DFT results

[r²SCAN with HSE06's shift] amorphous Si54B46 oxide (remark: a learned potential made the glass): theoretical E_Tauc = 8.23 eV, n (λ = 633 nm) = 1.460
[r²SCAN with HSE06's shift] amorphous Nb50Te50 oxide (remark: a learned potential made the glass): theoretical E_Tauc = 3.79 eV, n (λ = 633 nm) = 2.170
[r²SCAN with HSE06's shift] Hf25.9Ba11.1O63 glass (remark: a learned potential made the glass): theoretical E_Tauc = 5.39 eV, n (λ = 633 nm) = 1.956
[r²SCAN with HSE06's shift] Y15.8Ta8.4Ti7.7Sc3.2O64.9 glass (remark: a learned potential made the glass): theoretical E_Tauc = 4.52 eV, n (λ = 633 nm) = 2.100